Computed values

At the r2SCAN level, orthorhombic HfZr₂Sc₃CoBi₂ (#38) shows a calculated electronic band gap of 0.00 eV.

At the r2SCAN+SOC level, Si substituting for Ge (site 2 of 3) in Sn3Ge5 (Fmm2) (1 in 20) (remark: doubtful: it includes the strain energy of another functional's geometry) shows a substitutional energy of 0.19 eV.

At the LAK level, rhombohedral Zr₂Rh₂₅ (#166) (dopants far apart) shows an average DOS within approximately ±0.4 eV of the Fermi level of 1.217 states/eV per atom.

At the r2SCAN+SOC level, a neutral Mg-on-Rh antisite (14-fold site) in MgZr3Rh4 (R-3m) (32-atom cell) shows an average DOS within approximately ±0.4 eV of the Fermi level of 0.681 states/eV per atom.

According to r2SCAN+D4, tetragonal La₂SbTe₃ (#129) has an average DOS within approximately ±0.4 eV of the Fermi level of 0.172 states/eV per atom.

At the PBEsol level, La3NiInSbS6 (P1) (close pair) (remark: not the ground state; doubtful: the reference from which the result counts may be unsound) shows a pair binding energy (negative = bound) of -2.542 eV.

At the LAK level, orthorhombic Al₇BSb₈ (#44) shows a hole conductivity effective mass (directional harmonic mean) of 0.269 m0.

At the PET-OMat-S (machine-learned potential) level, the point defect Sᵢ⁰ in trigonal Pb₂SnS₂Te (#156) (pure-element reservoirs, 36-atom supercell) shows a ΔE_f of 0.69 eV.

According to GAM, a (110) slab of ScPt (roughly 14 Å in thickness, outermost Pt sites occupied by Ir) has a calculated electronic band gap of 0.00 eV.

At the r2SCAN level, the point defect V(As)⁰ in trigonal PtAs (#164) (36-site supercell, μ_As at the As-rich limit) shows a ΔE_f of 2.89 eV.

At the HISS level, cubic Y₂ZnAl (#225) shows a calculated electronic band gap of 0.00 eV.

At the r2SCAN+SOC level, orthorhombic ordered Cs₀.₅Rb₀.₅F₂ (#65) shows a volume of 19.9 A^3/atom.

At the optB88-vdW level, the (110) cubic Rb₂AgNiF₆ surface (#225) (film thickness 11.9 Å) shows an average DOS within approximately ±0.2 eV of the Fermi level of 0.135 states/eV per atom, a spin polarization P close to the Fermi level of 99.99 % and a maximum local spin moment of 0.990 Bohr magnetons.

According to r2SCAN+rVV10, rhombohedral Nb₈FeS₉ (#160) (two solute atoms near each other) (remark: doubtful: the cells may be in different spin or electronic states, so their differences needn't come from the stated change) has a pair binding energy (negative = bound) of -0.774 eV.

According to r2SCAN, the (101̄0) hexagonal Al₅Si surface (#189) (film thickness 4.2 Å) has a workfunction of 4.17 eV.

At the r2SCAN level, the point defect Br(S) (site 1 of 5) in triclinic Cs₂Ba₃Cu₂Sb₂S₁₀ (#2) (1/20 substitution) shows a substitutional energy of 0.15 eV.

At the r2SCAN+D3(BJ) level, an isolated sheet of monoclinic AsP₃ (#6) (2 layers thick) shows a mean nearest-neighbour (NN) spacing of 2.273 Å, an out-of-plane distance between the outermost atoms of 6.145 Å and an average layer-to-layer distance of 4.809 Å.

At the rSCAN level, HfZrSi4 (P-1) shows an average DOS within approximately ±0.4 eV of the Fermi level of 0.270 states/eV per atom.

According to rSCAN, the point defect Bi(Ca) in brownmillerite-type dicalcium aluminate (1/8 substitution) has a net spin magnetisation per cell of 1 Bohr magnetons and a maximum local spin moment of 0.421 Bohr magnetons.

According to r2SCAN, the (112̄0) rhombohedral BaRhPd₂Ga₄ surface (#166) (film thickness 6.4 Å) has a surface formation energy of 0.93 J/m2.

According to PET-OMAD-S (machine-learned potential), a neutral Zr-on-Pb antisite in Zr2PbO2 (I4/mmm) (25-atom cell, from the pure elements) has a ΔE_f of 1.86 eV.

At the LDA level, a neutral Hg vacancy (next to 1 S and 3 Se) in Cd4Hg3S6Se (R3m) (42-atom cell) shows a calculated E_gap (HOMO-LUMO) of 0.000 eV.

According to r2SCAN, the point defect Ta(Re) in double perovskite Ca₃ReO₆ (1/4 substitution) has an average DOS within approximately ±0.4 eV of the Fermi level of 0.239 states/eV per atom, a spin polarization P close to the Fermi level of 72.57 %, a net spin magnetisation per cell of 2 Bohr magnetons and a maximum local spin moment of 0.394 Bohr magnetons.

At the LAK level, a neutral Al-on-Rh antisite in Mg2RhAl3 (P63/mmc) (36-atom cell, from the pure elements) (remark: doubtful: it includes the strain energy of another functional's geometry) shows a ΔE_f of 2.34 eV.

According to SevenNet-0 (machine-learned potential), the point defect V(Si)⁰ (next to 3 Cu and 3 Ni) in trigonal Ca₂Ni₃CuSi₂ (#156) (pure-element reservoirs, 32-atom supercell) has a ΔE_f of 2.61 eV.

At the GW (G₀W₀@r2SCAN) level, the (112̄0) hexagonal LiSrP surface (#194) (film thickness 4.3 Å) shows a calculated direct band gap of 1.633 eV.

According to HSEsol, the point defect Mn(Fe) in tetragonal WFePd₆ (#123) (1/4 substitution) (remark: doubtful: the run may have ended in a false, metastable or unconverged electronic or spin state) has an average DOS within approximately ±0.4 eV of the Fermi level of 0.373 states/eV per atom, a spin polarization P close to the Fermi level of 12.02 %, a net spin magnetisation per cell of 19.54 Bohr magnetons and a maximum local spin moment of 4.540 Bohr magnetons.

According to PBEsol, a (001) slab of Ni₃GeSi₂ (thickness ≈ 8 Å, indexed as {101} in the underlying tetragonal cell, Co substituted for the outermost Ni) has a mean nearest-neighbour (NN) spacing of 2.261 Å, an out-of-plane distance between the outermost atoms of 6.608 Å and a separation between a replacement atom and the closest atom in the rest of the thin film of 2.191 Å.

At the r2SCAN+SOC level, tetragonal Zr₄GaSi (#124) shows an average DOS within approximately ±0.4 eV of the Fermi level of 0.763 states/eV per atom.

According to HSE06, trigonal CoNiCu₆ (#156) (remark: doubtful: it includes the strain energy of another functional's geometry) has a heat of formation of 0.03 eV atom⁻¹.

At the PBEsol level, a neutral As interstitial in InGa2Al3As6 (Pmm2) (24-atom cell) shows a calculated E_gap (HOMO-LUMO) of 0.000 eV.

At the PBEsol level, Sc2RuNi (Fm-3m) shows a minimum optical phonon frequency ω_min at the Γ point (imaginary modes negative) of 161.9 cm-1.